Computed values

Compound, System, Method, Remark, Result
clean Ru(0001) surface, "reaction [C5H14NSi]* + Hf(OiPr)4 → OiPr* + [C5H14NSi]Hf(OiPr)3* (Hf(OiPr)4 = tetraisopropoxohafnium) at a full inhibitor layer of (dimethylamino)trimethylsilane (bound by SiMe3(NMe2) → SiC5H14N* + ½ H2; 1.9 per nm²), at a gas pressure of 10 Pa, in a 1.57 nm² simulation cell", transition-state theory on rev-vdW-DF2//r2SCAN+rVV10, "not checked against measurements; an unconfirmed saddle; the product can fall back, so it assumes a further step that takes 1 s; with estimated vibrations", "log10 of net reaction events per site per second at 150 °C, disregarding competing reactions -23.1; log10 of net reaction events per site per second at 250 °C, disregarding competing reactions -21.8; log10 of net reaction events per site per second at 350 °C, disregarding competing reactions -21.0"
amorphous SiO₂ with 4.1 OH/nm², "reaction O-H* + Mo(cht)(CO)3 → O-Mo(CO)3(cht·H)* (Mo(cht)(CO)3 = tricarbonyl(cycloheptatriene)molybdenum) at a full inhibitor layer of bis(dimethylamino)dimethylsilane (bound by SiMe2(NMe2)2 + H* → SiC4H12N* + C2H7N; 2.1 per nm²), less one molecule per cell,, at a gas pressure of 10 Pa, in a 1.45 nm² simulation cell", transition-state theory on ωB97M-V//r2SCAN+rVV10, "not checked against measurements; a lower path may exist; one patch of a glass that a learned potential made; the product can fall back, so it assumes a further step that takes 1 s; the reference layer relaxed to a lower form; the slab has a lower form; with estimated vibrations", "log10 of net reaction events per site per second at 150 °C, disregarding competing reactions -10.3; log10 of net reaction events per site per second at 250 °C, disregarding competing reactions -11.0; log10 of net reaction events per site per second at 350 °C, disregarding competing reactions -11.5"
amorphous HfO₂ with 6.7 OH/nm², "reaction O-H* + Ru(dmbd)(CO)3 → O-Ru(CO)3(dmbd·H)* (Ru(dmbd)(CO)3 = tricarbonyl(2,3-dimethylbutadiene)ruthenium), at a gas pressure of 10 Pa, in a 1.19 nm² simulation cell", transition-state theory on ωB97M-V//r2SCAN+rVV10, "r2SCAN+rVV10 missed its lab check on sticking probabilities; a lower path may exist; one patch of a glass that a learned potential made; the product can fall back, so it assumes a further step that takes 1 s; with estimated vibrations", "log10 of net reaction events per site per second at 150 °C, disregarding competing reactions -14.3; log10 of net reaction events per site per second at 250 °C, disregarding competing reactions -14.3; log10 of net reaction events per site per second at 350 °C, disregarding competing reactions -14.3; log10 of net reaction events per site per second at 450 °C, disregarding competing reactions -14.3"
amorphous Al2O3 with 7.2 OH per nm², "reaction [C2F3O2]* + Mo(CO)6 → [C2F3O2]Mo(CO)5* + CO at a full inhibitor layer of CF3COOH (bound by CF3COOH + OH* → C2O2F3* + H2O; 3.6 per nm²), less one molecule per cell,, 1.11 nm² cell, gas at 10 Pa", transition-state theory on rev-vdW-DF2//r2SCAN+rVV10, not checked against measurements; one patch of a glass that a learned potential made; the slab has a lower form; with estimated vibrations, "log10 of net reaction events per site per second at 150 °C, disregarding competing reactions -9.5; log10 of net reaction events per site per second at 250 °C, disregarding competing reactions -7.7; log10 of net reaction events per site per second at 350 °C, disregarding competing reactions -6.4"
bare W(110), "reaction Zr(NMe2)4 → Zr(NMe2)3* + NMe2* (Zr(NMe2)4 = tetrakis(dimethylamido)zirconium), 1.13 nm² cell, gas at 10 Pa", transition-state theory on optB88-vdW//r2SCAN+rVV10, "r2SCAN+rVV10 missed its lab check on sticking probabilities; a higher saddle may lie on the way; crowded by its periodic images; the product can fall back, so it assumes a further step that takes 1 s; with estimated vibrations", "log10 of net reaction events per site per second at 150 °C, disregarding competing reactions 3.8; log10 of net reaction events per site per second at 250 °C, disregarding competing reactions 3.2; log10 of net reaction events per site per second at 350 °C, disregarding competing reactions 2.7; log10 of net reaction events per site per second at 450 °C, disregarding competing reactions 2.3"
bare TiN(100) surface, "reaction [C2H3O2]* + Ru(chd)(CO)3 → [C2H3O2]Ru(chd)(CO)2* + CO (Ru(chd)(CO)3 = tricarbonyl(1,3-cyclohexadiene)ruthenium) at a full inhibitor layer of acetic acid (bound by AcOH → C2H3O2* + ½ H2; 5.6 per nm²), less one molecule per cell,, at a gas pressure of 10 Pa, in a 1.78 nm² simulation cell", transition-state theory on r2SCAN+rVV10, "not checked against measurements; from a constrained structure, not a true saddle; its electronic state is in doubt; the final products' energy is unknown; with estimated vibrations", "log10 of net reaction events per site per second at 150 °C, disregarding competing reactions -29.0; log10 of net reaction events per site per second at 250 °C, disregarding competing reactions -23.9; log10 of net reaction events per site per second at 350 °C, disregarding competing reactions -20.5"
"NH₂/NH-terminated amorphous Si₃N₄ (4.3 NH₂/nm², 4.3 NH/nm²)", "reaction N-H* + RuCpEt(CO)2 → N-RuEt(CO)2* + CpH (RuCpEt(CO)2 = dicarbonyl(cyclopentadienyl)(ethyl)ruthenium), at a gas pressure of 10 Pa, in a 1.16 nm² simulation cell", transition-state theory on ωB97M-V//r2SCAN+rVV10, r2SCAN+rVV10 missed its lab check on sticking probabilities; a higher saddle may lie on the way; its edge-sharing tetrahedra may be unusually reactive; one patch of a glass that a learned potential made; the slab has a lower form, "log10 of net reaction events per site per second at 150 °C, disregarding competing reactions -16.3; log10 of net reaction events per site per second at 250 °C, disregarding competing reactions -13.5; log10 of net reaction events per site per second at 350 °C, disregarding competing reactions -11.6; log10 of net reaction events per site per second at 450 °C, disregarding competing reactions -10.2"